Calculated properties

PBEsol + SOC + Landauer transport predicts that the Σ53 (950)[001] symmetric tilt grain boundary in bcc Ta (remark: the same calculation in r2SCAN missed its lab check; may depend on the cell's size) has a specific resistance of 0.655 fΩ m², a mean electron reflection probability of 53.8 % and a Landauer conductance per area of 0.8213 ×10¹⁵ S/m².

r²SCAN+rVV10 gives a surface O atom (bonded to 3 Zr, and to Mo of the adsorbate; 0.8 Å below the adsorbate-free surface's top heavy atom) beside intact adsorbed MoO2Cl2 on hydroxylated monoclinic ZrO2(-111) surface (4.5 bridging OH/nm²) (θ = 0.75 nm⁻²) (remark: a bond of the surface opens) a shortest bond length O-Zr of 2.24 Å, a longest bond length O-Zr of 2.49 Å and a bond length O-Mo (to the adsorbate) of 2.00 Å.

r²SCAN on HSE06 geometries predicts that Mg on Ga's site next to a vacancy of Ga in wurtzite GaN (P63mc) (charge -1, spin 3/2, about C1 symmetry, nucleus: N with 3 Ga at 1.93 Å, 3.51 Å from the atom with the most spin) (remark: in a test radical the isotropic part was over 25% off the all-electron value) has an isotropic ¹⁴N hyperfine coupling a of 19.0 MHz and an axial ¹⁴N hyperfine coupling b (A∥ = a + 2b) of 11.5 MHz.

r²SCAN + SOC + Boltzmann transport with a constant mean free path predicts that β′-MgAg (relaxed using the r2SCAN functional) (remark: not checked against measurements) has a transverse orbital magnetoresistance Δρ/ρ (averaged over three axes, with field times mean free path at 100 T nm) of 0.41 %, a transverse orbital magnetoresistance Δρ/ρ (averaged over three axes, with field times mean free path at 1000 T nm) of 16 %, a longitudinal orbital magnetoresistance Δρ/ρ (averaged over three axes, with field times mean free path at 100 T nm) of 0.19 % and a longitudinal orbital magnetoresistance Δρ/ρ (averaged over three axes, with field times mean free path at 1000 T nm) of 6.8 %.

DFT-r2SCAN gives Ca-Ge co-doped wurtzite GaN with 8.33% Ca and 8.33% Ge on the cation sites (fully relaxed, single Ga40Ca4Ge4N48 SQS) (remark: the same calculation in r2SCAN+rVV10 missed its lab check) an optical permittivity perpendicular to c of 5.52 and an optical permittivity along c of 5.66.

r²SCAN+rVV10 gives Pt_6 on clean TaC(100) (most stable flat-lying geometry) a shortest Pt-Pt distance within the cluster of 2.74 Å, a shortest distance to a surface C atom of 1.98 Å, a net Bader charge on the cluster of -2.44 e, a net Hirshfeld spin moment on the cluster of 0.0 μB and an adhesion energy against the free cluster frozen in this shape (positive if bound) of 18.78 eV.

ωB97M-V//ωB97X-D3(BJ) (ωB97X-V for some structures) gives the gas-phase oxidative addition Ru(cymene) + H2O → RuH(cymene)(OH) (cymene: p-cymene) (remark: this method missed its lab check on activation energies) an activation enthalpy at 298 K (from separated reactants, triplet path) of 37.3 kJ/mol.

DFT-r2SCAN gives a Ga atom (bonded to 4 O; 3.80 Å from the defect) at an O vacancy holding two H (charge +2; as one H on metal and a hydroxyl; the missing O was bonded to 1 In, 2 Ga and 1 Zn; nearest metals Zn at 1.8 Å, In at 2.0 Å, Ga at 2.4 Å, Ga at 2.8 Å and Ga at 3.2 Å) in amorphous oxide with a metal composition of In:Ga:Zn = 1:2:1 (remark: such values missed their lab check; a learned potential made the glass; includes a lasting rearrangement of the glass) a quadrupole coupling C_Q of ⁷¹Ga of 10.7 MHz and a field-gradient asymmetry η of 0.66.

RPBE//rev-vdW-DF2 gives the step from cyclo[C(C(C)(CH2))CCHC(CH3)(O)CHCH]* and O* (initial state) to cyclo[C(C(C)(CH2))CCC(CH3)(O)CHCH]* and OH* (final state) on the Ru(10-11) facet (remark: not checked against measurements) a reaction energy (each species adsorbed separately) of 0.50 eV.

B3LYP-D4/C-PCM predicts that the third intermediate in the aqueous cleavage of the Si-O bond of Si(OH)3-OH by HF with acetic acid (3 further explicit waters, etchant at 1 mol/L, its parts already together, associative path; at this point: adduct) has a Si-O distance (bond to the leaving group) of 1.833 Å, a Si-F distance (new bond) of 1.707 Å and an angle between the new bond and the bond to the leaving group of 177 degrees.

PBEsol ΔSCF on r²SCAN+rVV10 geometries gives a C atom (bonded to 2 H and 2 C) of intact adsorbed EtCOOH on adsorbate-free Rh(111) (θ = 1.01 nm⁻²) (remark: not checked against measurements; the hole is probably overscreened in this small cell; a charge-transfer final state, so the main line may lie higher) a core-level C 1s binding-energy shift (relative to C bonded to 2 H and 2 C in gaseous EtCOOH, after adding the adsorbate-free surface's work function) of -0.47 eV.

DFT-r2SCAN gives hydrogen interstitial (H_i) in amorphous In-Zn oxide with In:Zn = 1:5 (-1 charge state, Zn–OH–In hydroxyl, d(Zn–O) = 1.95 Å, d(In–O) = 2.23 Å, d(H···O) = 1.63 Å to the next O) (remark: a learned potential made the glass; this method's wavenumbers just missed their lab check) a harmonic O-H stretch wavenumber of 3053 cm-1, a O-H bond length of 0.997 Å and a Bader charge of H of 0.60 e.

ωB97M-V without VV10//ωB97X-D3(BJ) predicts that gaseous Co(SiCl3) (name: (trichlorosilyl)cobalt) (remark: not checked against measurements) has a mean static electronic polarizability of 15.1 Å³.

HSE06+D3(BJ)//r²SCAN+rVV10 predicts that Re ad-cluster of 2 atoms on Si(111) with full H termination, one H to each top Si atom (most stable structure found, including reactions with the surface) (remark: the same calculation in r2SCAN+rVV10 missed its lab check; it reacts with the surface, and a lower structure may well be missing) has a binding energy per atom against free atoms (positive if bound) of 4.22 eV.

transition-state theory on r²SCAN+rVV10 gives the reaction [C6H5N]H* + MoO2Cl2 → [C6H5N]MoO2Cl* + HCl at a full inhibitor layer of aniline (bound by aniline → C6H6N* + ½ H2; 2.0 per nm²) on bare Co(0001) (1.47 nm² cell, gas at 10 Pa) (remark: not checked against measurements; from a constrained structure, not a true saddle; the separated products may be too high; with estimated vibrations) a log10 of the net rate per site in s⁻¹, ignoring competing reactions (250 °C) of 3.1, a log10 of the net rate per site in s⁻¹, ignoring competing reactions (400 °C) of 4.1 and a log10 of the net rate per site in s⁻¹, ignoring competing reactions (550 °C) of 4.0.

BEEF-vdW on rescaled rev-vdW-DF2 geometries gives the Br_Ir defect 0.6 Å beneath the Si-terminated (011) surface of IrSi (off-site relaxation of Br, indices for a cell with b < a < c) (remark: the same calculation in rev-vdW-DF2 missed its lab check on pure metals; metastable, as the impurity lies lower away from the site; reference state: a whole plane shifted sideways, so it may depend on the slab's size; reference state: metastable, as a structure with a displaced host atom lies lower) a segregation energy (from the like site 3.5 Å deep, negative if this site is favored) of -4.03 eV.